DFT results

Crystal; Space group; System; Method; Remark; Result
tetragonal ZnLa2Mg; No. 123; -; HISS; -; "near-Fermi-level density of states (DOS, window half-width ≈ 0.2 eV) 0.694 states/eV per atom; average Fermi velocity 3.685 10⁵ m/s"
monoclinic GaIn2Sb3; No. 4; Al at the Ga position, 1 in 4; DFT (r2SCAN); -; ΔE_sub -0.12 eV
hexagonal TiS2; No. 186; free-standing 2D crystal, 1 layer; rVV10; -; enthalpy of formation -1.35 eV atom⁻¹
monoclinic Nb2Zr3Hf3N8; No. 12; neutral Nb vacancy defect, 48-atom cell; DFT (PBEsol); doubtful: it relaxed to a cell whose proportions differ from the given one's by over 8%; near-Fermi-level density of states (DOS, window half-width ≈ 0.4 eV) 0.290 states/eV per atom
tetragonal In2CdO4; No. 141; Ru at the In position, 1 in 8; PBEsol+DMFT; -; "maximum long-time d-shell magnetic moment in the paramagnetic phase 0.948 Bohr magnetons; largest unscreened (instantaneous) d-shell local moment 1.357 Bohr magnetons"
tetragonal Al2GaInP4; No. 121; (100)-oriented surface, 11.1 Å film; hybrid DFT (HSE06); -; calculated smallest valence-to-conduction band gap at the same k-point 2.004 eV
monoclinic SnTa2O6; No. 15; vanadium at the Ta position, 12.5% V; GW (G0W0@r²SCAN); -; "calculated widest band gap in the vicinity of the Fermi level 2.853 eV; calculated electronic gap between occupied and empty levels 2.853 eV"
Fe3Ni5; R3m; (11-20) surface, 6.2 Å film; DFT (PBEsol); -; work function 4.42 eV
rhombohedral AlTi2N; No. 160; -; r²SCAN+SOC; -; near-Fermi-level density of states (DOS, window half-width ≈ 0.4 eV) 0.429 states/eV per atom
CeH2P2O6; -; Ta at the Ce position in a sheet, 1 in 4; DFT (PBEsol); -; "net magnetic moment of the simulation cell (spin only) 1 Bohr magnetons; largest single-site spin moment (m_max) 0.326 Bohr magnetons"
rhombohedral AlCl3; No. 148; -; r²SCAN+rVV10; doubtful; hole effective mass (harmonic mean over directions) 3.105 m_0
cubic IrNb3; No. 223; Ta at the Ir position, 1 in 8; DFT (r2SCAN); -; ΔE_sub 1.90 eV